| crystal | space group | case | functional | remark | result |
|---|---|---|---|---|---|
| titanium monosilicide | Pnma | cobalt diffusion by exchange with a vacancy, on the Ti site, paired with a V_Ti, axes b < c < a | DFT (r2SCAN) | not checked against measurements | solute-vacancy binding energy (positive if they attract) 0.38 eV |
| zirconium silicate | I4_1/amd | Be(Si) center | r²SCAN with HSE06 band edges + a polaron self-interaction correction | a charge may not be stable; such peaks were too low in GaN | emission peak if radiative (electron capture at charge -1) 3.33 eV |
| w-Zn0.67Mg0.33O with 2.08% Ce and 2.08% compensating vacancies on the cation sublattice | - | zero external stress, single Zn30Mg16CeO48 SQS cell, concerted ferroelectric switching via layered hexagonal geometry | r²SCAN+rVV10 | - | mean travel of the anions relative to the cations 1.246 Å; effective charge of an anion over its travel -2.01 e |
| scandium nitride | Fm-3m | sheared along [11-2] on (111), cell otherwise free to relax | DFT (r2SCAN) | past the first instability in r2SCAN | strain normal to the plane (at 52.5% shear strain) 16.1 % |
| CH3OH* → CH3O* + H*, Rh(111), 2.5 Me-amd nm⁻² precoverage | - | 1.57 nm² cell, Me-amd: N,N'-dimethylacetamidinate | rev-vdW-DF2 | this method missed its lab check on clean surfaces' barriers | activation barrier from the adsorbed reactant 0.75 eV; reverse activation barrier from the separately adsorbed products 0.77 eV |
| m-ZrO2 (001) slab in vacuum (P21/c, 6 cation layers) | - | p(2×1), clean surfaces, 1 substitutional Zn at Zr sites with 1 O vacancy per 54 Å² cell, dopants in the middle of the film | r²SCAN+rVV10 | not checked against measurements; the doped film is only metastable | mean effective coordination number of Zn 4.8; mean bond length of Zn 2.045 Å; mean Bader charge of Zn 1.35 e; shortest distance from Zn to O vacancy 2.26 Å; mean change in the bond vectors far from the dopants 0.13 Å |
| bixbyite In2O3 | Ia-3 | Ga on In's site next to Mo on In's site, charge +2, spin 1/2, on the In site with 6 O at a mean 2.19 Å and the In site with 6 O at a mean 2.19 Å, about C1 symmetry, nucleus: O with 1 Mo at 1.94 Å and 3 In at 2.25 to 2.36 Å, 1.94 Å from the atom with the most spin | r²SCAN on HSE06 geometries | - | quadrupole coupling eQVzz/h of ¹⁷O 2.06 MHz; net spin on the atom (in its Voronoi cell) 0.048 electrons |
| Si0.5Ge0.5(100), with OH on each dimer's Si and H on its Ge, on alternate sides of the row | - | reaction O-H* + WF6 → O-WF5* + HF (first ligand exchange), 1.22 nm² cell | transition-state theory on r²SCAN+rVV10 | this method missed its lab check on barriers; one random arrangement of the alloy | log10 of the rate constant of crossing the barrier in s⁻¹ (from the adsorbed state, 300 °C) 8.4; log10 of the rate constant of crossing the barrier in s⁻¹ (from the adsorbed state, 400 °C) 9.1 |
| elementary step CH2C(CH2)NC* → CH2CCH2* + CN* on NiSi(111) with mixed Ni/Si termination | - | - | rev-vdW-DF2 | not checked against measurements | reaction energy (each species adsorbed separately) -0.40 eV |
| bare (110)-oriented RuAl surface | - | ordered monolayer of the thiol C11H24S (R-SH → RS* + ½ H2, R = undecyl) | optB88-vdW on rev-vdW-DF2 geometries | this kind of calculation missed its lab check; r2SCAN+rVV10's magnetism here may be an artefact | packing density with the lowest energy per molecule (out of 3.19, 3.99 and 5.32) 3.99 molecules/nm² |
| SiBr3CH3(ads) on Mo5Si3(110) with Si termination | - | - | rev-vdW-DF2 | this method missed its lab check; an adsorbed state has a lower form, perhaps behind a barrier | adsorption energy (negative if bound) -0.49 eV; formation energy (against CH4(g), SiH4(g), HBr(g) and H2(g)) -2.73 eV |
| a bilayer of SnSSe (S-Sn-Se from the bottom) on HfSe2 sliding from AbC AcB to AbC BaC stacking | - | sites lettered from the bottom, anions in capitals, strained to a common lattice | optB86b-vdW | not checked against measurements | lattice constant 3.739 Å |
| cyclo[CH(SiI2)CHCHCHCH]* decomposition to (Cp)* and SiI2* over Si-terminated HfSi(210) (indexed with b < c < a) | - | - | RPBE//rev-vdW-DF2 | - | activation barrier from the adsorbed reactant 0.42 eV |
| bare Mo(110) | - | surface Mo atom (bonded to 10 Mo, and to Br of the adsorbate; level with the adsorbate-free surface's top heavy atom; one of 9 alike) beside reacted SiBr4 (split into BrSi (on Mo) and 3 × Br (on Mo)), coverage 0.89 per nm² | RPBE ΔSCF on r²SCAN+rVV10 geometries | its lab check passed, but had no case like this; other products may be lower | core-level Mo 3d5/2 binding energy (from the Fermi level, calibrated to one measured line) 227.72 eV; core-level Mo 3d5/2 binding-energy shift (relative to the substrate's own line) -0.17 eV |
| wurtzite GaN | P63mc | F on N's site next to interstitial H, net spin 0 μB at charge +3 and 1 μB at charge +2 | hybrid DFT (HSE06) | one charge is never the lowest (negative U); the pair isn't bound at some charges; one vibration describes it poorly; from an extrapolated curve; such barriers missed their lab check, and real ones can be far lower | classical capture barrier from the configuration-coordinate curves (electron capture at charge +3) 0.02 eV; Marcus capture barrier (electron capture at charge +3) 0.04 eV; Marcus capture barrier (hole capture at charge +2) 0.59 eV |
| gas-phase fragmentation of precursor ion [CoCl2(AsH3)]⁻ (a loose complex) to product ion [CoCl(AsH3)]⁻ by neutral loss of Cl | - | - | ωB97M-V//ωB97X-D3(BJ) | not checked against measurements; a ground state's spin is unsure; spin-contaminated | dissociation energy at 0 K 5.24 eV |
| P-vacancy defect near the interface of a pseudomorphically strained In0.5Ga0.5P epilayer on GaAs(001) | - | depth in In0.5Ga0.5P = 3.5 Å relative to interface 1, first-shell neighbours 2×Ga, 2×In | TASK | one site in one model; the same calculation in HSE06 missed its lab check | transition level above valence band of GaAs (+1/0) 0.70 eV; transition level above valence band of GaAs (0/-1) 0.81 eV |
| non-crystalline Si3N4 with surface concentrations [NH2] = 4.3 nm⁻² and [NH] = 4.3 nm⁻² | - | etch step (*N)SiF3 + HF(g) + HF(g) → *NH + HF(g) + SiF4(g) (HF breaking the last Si-N back bond, with a second HF as the proton's relay; once the site has reacted with 2 HF), reacting Si initially has nearest neighbors F at 1.57, 1.58 and 1.59 Å and N at 1.68 Å and loses its bond to the one at 1.68 Å, 1.16 nm² cell | rev-vdW-DF2//r²SCAN+rVV10 | not checked against measurements; its edge-sharing tetrahedra may be unusually reactive; one patch of a glass that a learned potential made; one site of one small amorphous model; the reference surface relaxed to a lower form; the surface is metastable, as it has a lower form | reaction energy (from the separated reactants to the separated products) -0.49 eV |
| an adatom of N on free-standing monolayer GaSe | - | - | rev-vdW-DF2 | - | most stable charge with Fermi level in mid gap 0.00 e |
| alpha-alumina | R-3c | Ta(Al) center, neutral charge state, spin moment 2 μ_B, defect density 1×10²⁰ cm⁻³ | HSE06 (partly with r²SCAN force constants) + T-matrix and Boltzmann transport | the same calculation in r2SCAN missed its lab check; leaves out scattering by the defect's spin or reorientation; the force constants are rough | mean phonon-defect scattering rate from the mass change alone (2 THz) 4.2 ns⁻¹; mean phonon-defect scattering rate from the mass change alone (3 THz) 67 ns⁻¹; mean phonon-defect scattering rate from the mass change alone (4 THz) 550 ns⁻¹; mean phonon-defect scattering rate from the mass change alone (6 THz) 84 ns⁻¹; mean phonon-defect scattering rate from the mass change alone (8 THz) 69 ns⁻¹; mean phonon-defect scattering rate from the mass change alone (12 THz) 42 ns⁻¹ |
| cubic yttrium oxide | Ia-3 | Sb(Y) center, charge +1, spin 1/2, on the Y site with 6 O at a mean 2.28 Å, about C3 symmetry, nucleus: Y with 6 O at 2.24 to 2.32 Å, 4.02 Å from the atom with the most spin, mean of 3 alike | DD-PBE0 on HSE06 geometries | this charge is never the stable one | net spin on the atom (in its Voronoi cell) 0.004 electrons |
| 4H-silicon carbide | - | Mg(Si)–B(Si) complex, 4H polytype, charge -2, spin 1/2, on the quasi-cubic site of Si and the quasi-cubic site of Si, about C1 symmetry, nucleus: C with 4 Si at 1.87 to 1.90 Å, 2.88 Å from the atom with the most spin | r²SCAN on HSE06 geometries | - | net spin on the atom (in its Voronoi cell) 0.056 electrons |
| added Na atom in a-WSi2 | - | geometry-optimized from the largest cavities, site average | DFT (r2SCAN) | not checked against measurements; a learned potential made the glass | solution energy (against bulk Na) 0.83 eV |
| tantalum interstitial in methylated silica glass (SiCOH) with two methyls per three silicon atoms | - | in charge state 0, mean value across supercells | DFT (r2SCAN) | the glass is a bond-switching model; a saddle is unconfirmed; an electronic state is unsure; charge or spin leaves the guest in some cells | Bader charge of Ta (at the transition state of migration) 1.21 e; net spin moment (at the transition state of migration) 3 μB; distance from Ta to its nearest atom (at the transition state of migration) 1.77 Å; strain energy of the glass (at the transition state of migration) 8.68 eV |
| gas-phase dissociative ionization e⁻ + GeMe2(OMe)2 → GeMe2(OMe)⁺ + OCH3 + 2 e⁻ | - | - | CCSD(T)//ωB97X-D3(BJ) | not checked against measurements | thermochemical threshold energy at 0 K 10.51 eV |
| the aqueous oxidation of the Si-Ge bond of Si(GeH3)(SiH3)(OH)-GeH3 (a cluster model of SiGe) by HO2⁻ | - | 3 further explicit waters, etchant at 1 mol/L, multistep oxidation | ωB97M-V/SMD//B3LYP-D4 | this method missed its lab check; ωB97M-V's barriers for Ge and SiGe are far above those from measured etch rates | gas-phase electronic part of the Gibbs energy barrier at 25 °C 14.2 kJ/mol; continuum solvation part of the Gibbs energy barrier at 25 °C 11.9 kJ/mol; zero-point part of the Gibbs energy barrier at 25 °C 0.5 kJ/mol; thermal enthalpy part of the Gibbs energy barrier at 25 °C -2.9 kJ/mol; entropic (-TΔS) part of the Gibbs energy barrier at 25 °C 8.4 kJ/mol |
| SiBr4 + BCl3 → SiBr3Cl + BBrCl2 (gas-phase ligand exchange) | - | - | transition-state theory with Eckart tunneling on r²SCAN-D4//ωB97X-D3(BJ) | not checked against measurements | log10 of the rate constant in cm³ molecule⁻¹ s⁻¹ (100 °C, high-pressure limit) -34.6; log10 of the rate constant in cm³ molecule⁻¹ s⁻¹ (200 °C, high-pressure limit) -30.4; log10 of the rate constant in cm³ molecule⁻¹ s⁻¹ (300 °C, high-pressure limit) -27.6; log10 of the rate constant in cm³ molecule⁻¹ s⁻¹ (400 °C, high-pressure limit) -25.6 |
| perovskite SrZrO3 with 2 Ga substituting for Zr and 1 O vacancy per 8 formula units | - | energetically lowest arrangement found, zero-stress geometry, Amm2 (No. 38) | r²SCAN+rVV10 | not checked against measurements | largest displacement of O from its ideal site 0.58 Å |
| niobium trialuminide | I4/mmm | tantalum diffusion by exchange with a vacancy, substitutional on the Al site, paired with V_Al | PBEsol on r²SCAN geometries | the same calculation in r2SCAN missed its lab check; an upper bound | activation energy of diffusion at a fixed vacancy concentration 0.84 eV |
| disilicon dinitride oxide | Cmc2_1 | N(O)–C(N) complex, charge -1, spin 1/2, about C1 symmetry, nucleus: N with 2 Si at 1.62 Å, part of the defect, 2.76 Å from the atom with the most spin | PBEsol on HSE06 geometries | - | isotropic ¹⁴N hyperfine coupling a 32.3 MHz; axial ¹⁴N hyperfine coupling b (A∥ = a + 2b) 6.51 MHz; quadrupole coupling eQVzz/h of ¹⁴N 0.97 MHz; net spin on the atom (in its Voronoi cell) 0.146 electrons |
| rearranged form of bare C54-TiSi2(001), after adsorbing 0.6 I per nm² | - | reaction HI(g) → I(surface) + 1/2 H2(g), 1.57 nm² slab cell | rev-vdW-DF2//r²SCAN+rVV10 | not checked against measurements | mean reaction energy (from zero up to this coverage) -1.93 eV |
| amorphous In-Ga-O with In:Ga = 1:5 | - | Ga atom (bonded to 5 O; 3.27 Å from the defect) at interstitial H (charge -1; as H on metal; nearest metals Ga at 1.6 Å, In at 2.3 Å, Ga at 3.0 Å, In at 3.1 Å and Ga at 3.2 Å) | DFT (r2SCAN) | such values missed their lab check; a learned potential made the glass; usually not the lowest form at this charge; the sign means little, as η is near 1 | quadrupole coupling C_Q of ⁷¹Ga 10.3 MHz; field-gradient asymmetry η 0.93 |